Simulation summary

1. CsPdNpSe3 (Cmcm): r2SCAN+rVV10 formation energy from the elements -1.31 eV atom⁻¹
2. RbCsSiSe₃ (C2/m): r2SCAN+rVV10 me* 1.10 m0
3. Cu2ZrSeS2 (C2/m): DFT-r2SCAN splitting of the top two valence bands 0.17 eV
4. InGa4Sb5 (R3m): DFT-HSE06 computed Eg (direct) 0.45 eV, computed Eg^SOC 0.19 eV, computed lowest direct bandgap including spin-orbit interaction 0.19 eV
5. BaCe(PO₄)₂ (barium cerium(IV) phosphate) (C2/c): r2SCAN with spin–orbit coupling SOC-induced valence-band spin splitting 0.00 meV, spin-splitting parameter α of the valence band 0.00 eV Å, spin-orbit-induced spin splitting in the conduction band 0.00 meV, spin-splitting parameter α of the conduction band 0.00 eV Å
6. La₃SbO₇ (Cmcm): DFT-r2SCAN electron occupation of the 5p subshell per antimony atom 1.1, centre of gravity of the occupied Sb 5p states with respect to the top of the valence band -4.15 eV, electron occupation of the 2p subshell per oxygen atom 4.9, centre of gravity of the occupied O 2p states with respect to the top of the valence band -1.65 eV
7. Ga₃AuHf₂ (Cm): DFT-r2SCAN R(450 nm) 50 %, R(550 nm) 50 %, R(633 nm) 49 %, R(650 nm) 49 %
8. Al₁₁Cr₄ (P1̄): DFT-r2SCAN Cr 3d contribution to N(EF) in states per eV per Cr atom 0.73, Al 3p contribution to N(EF) in states per eV per Al atom 0.13
9. ethylene glycol (C₂H₆O₂): r2SCAN+rVV10 shifted to the HSE06 gap energy at which direct absorption first reaches 1 per micrometre 7.86 eV, computed absorption onset relative to the band gap 0.43 eV, energy at which direct absorption first reaches 10 per micrometre 8.36 eV, direct absorption coefficient at 589 nm 0.00 per μm, limiting efficiency of a 0.5-micrometre-thick solar cell based on the direct absorption spectrum 0.0 %
10. Zr2FeIn (P4/mmm): DFT-r2SCAN R(450 nm) 52 %, R(550 nm) 54 %, R(633 nm) 54 %, R(650 nm) 54 %
11. Al₄ZnAs₄Se (R3m): r2SCAN with spin–orbit coupling SOC-induced valence-band spin splitting 0.00 meV, spin-orbit-induced spin splitting in the conduction band 0.00 meV
12. C₂₁H₁₆Cl₂O (C2/c): r2SCAN+rVV10 mean net atomic charge of C from Bader analysis 0.03 e, mean net atomic charge of H from Bader analysis 0.06 e, mean net atomic charge of O from Bader analysis -1.18 e, mean net atomic charge of Cl from Bader analysis -0.25 e
13. Zn₁₃Mg (Fm3̄c): DFT-r2SCAN Zn–Zn nearest-neighbor distance 2.51 Å, nearest-neighbour Mg–Zn distance 3.49 Å
14. V₄Ta₂Ge₃C₃ (C2/c): DFT-r2SCAN Fermi-level density of states 0.50 per eV per atom
15. Sn₂Rh₂Sr (I4/mmm): DFT-r2SCAN main component Vzz of the EFG tensor at Sr -4.31 ×10²¹ V/m², ηQ(Sr) 0.00, magnitude of the Sr quadrupole coupling constant 31.8 MHz, highest-frequency Sr NQR line 5.30 MHz, main component Vzz of the EFG tensor at Rh -1.68 ×10²¹ V/m², ηQ(Rh) 0.00
16. SnAu₅Mg₄ (P4/mmm): DFT-r2SCAN unscreened plasma energy of the conduction electrons 6.96 eV, lowest bare plasma energy over all polarisations 6.47 eV, energy of the lowest plasmon mode 8.84 eV, Q_LSP (−ε′/ε″) at 633 nm 1.7, solar absorptivity of the opaque material 17 %, visible light transmission (VLT) through a 10 nm film 20 %
17. MgICl (C2/m): r2SCAN+rVV10 shifted to the HSE06 gap energy at which direct absorption first reaches 1 per micrometre 5.09 eV, computed absorption onset relative to the band gap 0.35 eV, energy at which direct absorption first reaches 10 per micrometre 5.87 eV, direct absorption coefficient at 589 nm 0.00 per μm, limiting efficiency of a 0.5-micrometre-thick solar cell based on the direct absorption spectrum 0.0 %
18. Fe₂PuAsN (Cmcm): DFT-r2SCAN volume 14.4 Å^3/atom
19. Y4As2PTe (P2/m): r2SCAN+rVV10 Fermi-level density of states 0.21 per eV per atom
20. AlAsS₃ (C2/m): r2SCAN+rVV10 magnitude of the As quadrupole coupling constant 132 MHz, highest-frequency As NQR line 66.3 MHz
21. HgNa₆F₁₂ (R3̄): DFT-r2SCAN magnitude of the Hg spin magnetic moment with spin-orbit coupling 0.57 μ_B, total spin moment (SOC included) 3.97 μB per formula unit
22. TiRb₂P₂ (Ibam): r2SCAN+rVV10 shifted to the HSE06 gap computed absorption onset relative to the band gap 0.08 eV, energy at which direct absorption first reaches 10 per micrometre 1.31 eV
23. Ru₇Ca₂O₁₈ (P1̄): DFT-r2SCAN elastic stiffness constant C44 78.9 GPa, elastic stiffness constant C55 56.2 GPa, elastic stiffness constant C66 60.3 GPa, elastic stiffness constant C14 13.6 GPa, elastic stiffness constant C15 -20.4 GPa, elastic stiffness constant C16 -9.8 GPa
24. C₁₆H₁₅N₃O (P1̄): r2SCAN+rVV10 shifted to the HSE06 gap refractive index at 589 nm for light polarized at 31° to a 1.72, refractive index (589 nm, 17° from c) 1.80, refractive index at 589 nm in a direction 45° from the b axis 1.92